Computed values

Task: estimate the r2SCAN result for Pt diffusing by the vacancy mechanism in NiSi [No. 62] (starting from Pt on Si's site and a vacancy of Si, whose lowest pair has Pt moved to Ni's site, axes b < a < c, rich limits set by the pure elements or spontaneous vacancies, ignoring other compounds) (remark: this method missed its lab check; may not be converged with the cell's size; diffusion in real samples may be far faster).
Answer: activation energy of diffusion with equilibrium vacancies (Ni-rich) 1.74 eV and activation energy of diffusion with equilibrium vacancies (Si-rich) 2.69 eV

Task: estimate the harmonic transition-state theory on rev-vdW-DF2 result for the reaction Hf(cyclo[C(CH2)CHCHCHCH])(MeCp)* → Hf(MeCp)* + cyclo[C(CH2)CHCHCHCH]* on Si-terminated HfSi(210) (axes b < c < a) (remark: this method missed its lab check on barriers; an adsorbate's ring lies on the surface, and has nearly left its metal).
Answer: log10 of the forward rate constant in s⁻¹ (200 °C) 4.7, log10 of the forward rate constant in s⁻¹ (300 °C) 6.3 and log10 of the forward rate constant in s⁻¹ (400 °C) 7.4

Q: What does HSE06 on r²SCAN geometries give for bulk BP (F-43m) in which Sn substitutes for 6.25% of the B (N_Sn = 2.7×10²¹ cm⁻³) (periodic array of neutral dopants, at the undoped r2SCAN lattice, no spin-orbit coupling) (remark: not checked against measurements)?
A: The shift of the valence band edge on doping (aligned at the host's cores) is 0.076 eV, the spectral weight kept by the valence band edge is 88 %, the share of the valence band edge on Sn is 7.1 %, the shift of the conduction band edge on doping (aligned at the host's cores) is -0.286 eV, the spectral weight kept by the conduction band edge is 88 % and the share of the conduction band edge on Sn is 11 %.

Task: estimate the binary-encounter-Bethe (BEB) theory on G0W0 levels//ωB97X-D3(BJ) result for gaseous AlHEt (name: ethylhydridoaluminium) (remark: not checked against measurements).
Answer: electron-impact ionization rate coefficient (Maxwellian electrons, kT = 2 eV) 6.6e-16 m³/s, electron-impact ionization rate coefficient (Maxwellian electrons, kT = 3 eV) 3.9e-15 m³/s, electron-impact ionization rate coefficient (Maxwellian electrons, kT = 5 eV) 2e-14 m³/s and electron-impact ionization rate coefficient (Maxwellian electrons, kT = 10 eV) 8.7e-14 m³/s

Task: estimate the harmonic transition-state theory on optB88-vdW//rev-vdW-DF2 result for Nb(CH3)3Cl2(ads) → Nb(CH2)(CH3)2Cl2(ads) + H(ads) on Si-terminated NbSi2(10-12) at an H precoverage of 9.8 nm⁻² (1.53 nm² cell) (remark: the same calculation in rev-vdW-DF2 missed its lab check on clean surfaces' barriers; the layer rearranges into a higher form than its reference, and a lower one may exist; the surface itself rearranges; may be too fast, as any rise to the separated fragments isn't counted).
Answer: log10 of the forward rate constant in s⁻¹ (200 °C) 8.1, log10 of the forward rate constant in s⁻¹ (300 °C) 8.9 and log10 of the forward rate constant in s⁻¹ (400 °C) 9.6

Task: estimate the r2SCAN result for a Zn atom (bonded to 4 O; 2.33 Å from the defect) at an O vacancy with one H 2.6 Å away (charge -1; as H on metal; the missing O was bonded to 2 In and 1 Zn; the metals nearest to the vacant site are Zn at 1.7 Å, In at 1.7 Å, In at 1.9 Å, In at 3.2 Å and Zn at 3.7 Å) in amorphous In-Zn-O with In:Zn = 1:2 (remark: not checked against measurements; a learned potential made the glass; metals trap two of the electrons, and in HSE06 such forms are almost never as stable as charge +1; without the cell's charged background, about 0.2 eV higher per unit of positive charge; with the core hole its sign may differ).
Answer: initial-state Zn 1s binding-energy shift (relative to its element's mean in the defect-free film) 0.01 eV and initial-state Zn 1s binding-energy shift (relative to the same atom without the defect) 0.23 eV

Q: What does HSE06 on r²SCAN geometries give for an O atom (bonded to 2 Ga and 1 Zn; 3.38 Å from the defect) at an O vacancy (charge +2; the missing O was bonded to 2 Ga and 1 Zn; nearest metals Zn at 1.8 Å, Ga at 2.0 Å, Ga at 2.4 Å, Ga at 3.0 Å and Zn at 3.2 Å) in amorphous Ga-Zn oxide (Ga:Zn = 1:1) (remark: such values missed their lab check; a learned potential made the glass)?
A: The quadrupole coupling C_Q of ¹⁷O is 5.93 MHz.

Task: estimate the LAK with a full core hole on r²SCAN geometries result for an O atom (neighbours Ga at 1.88 Å (which has 5 O), Ga at 2.08 Å (5 O), In at 2.17 Å (5 O), In at 2.34 Å (5 O); 1.56 Å from the defect) at an O vacancy (charge +2; the missing O was bonded to 2 In and 1 Ga; nearest metals Ga at 2.0 Å, In at 2.1 Å, In at 2.5 Å, In at 3.0 Å and In at 3.2 Å) in amorphous In-Ga oxide (In:Ga = 1:2) (remark: such values missed their lab check; a learned potential made the glass).
Answer: shift of the onset of the O K-edge absorption (relative to the same atom without the defect) 0.21 eV and shift of the centroid of the O K-edge absorption (relative to the same atom without the defect) -0.07 eV

Task: estimate the PBEsol on r²SCAN geometries result for Au on Zr's site in amorphous Cu50Zr50 (mean over sites) (remark: not checked against measurements; a learned potential made the glass; only 1 site gave a value).
Answer: substitution energy (against bulk Au and bulk Zr) -0.50 eV

Task: estimate the HSE06 (partly with r²SCAN force constants) + T-matrix and Boltzmann transport result for a Fe-on-In substitution in bixbyite In2O3 (S6-symmetric In site, charge +1, 4 unpaired electrons, no free-carrier scattering, 1e20 defects/cm³) (remark: the same calculation in r2SCAN missed its lab check on dopants that give free carriers; the defect's scattering is probably a little low; leaves out scattering by the defect's spin or reorientation; the change in the bonds probably reaches beyond the atoms calculated).
Answer: lattice thermal conductivity at 300 K (with only the defect's force-constant change) 11.8 W/(m K)

Task: estimate the r²SCAN+rVV10 result for the reaction CoCp2 → Co(C5H5)* + C5H5* (dissociative adsorption) on bare Mo(110) (1.12 nm² cell) (remark: not checked against measurements).
Answer: reaction energy (from the separated reactants to the product) -5.03 eV

Q: What does LAK on r²SCAN geometries give for Se-doped 4H-SiC (P6₃mc, 1.3×10²¹ cm⁻³, 2.78% of Si sites substituted) (periodic array of neutral dopants, site beside 4 C (quasi-cubic), at the undoped r2SCAN lattice, site symmetry 3m, no spin-orbit coupling) (remark: not checked against measurements; another form is close in energy, and other methods may prefer it)?
A: The shift of the valence band edge on doping (aligned at the host's cores) is -0.049 eV, the spectral weight kept by the valence band edge is 98 %, the share of the valence band edge on Se is 0.5 %, the shift of the conduction band edge on doping (aligned at the host's cores) is -0.124 eV, the spectral weight kept by the conduction band edge is 86 % and the share of the conduction band edge on Se is 15 %.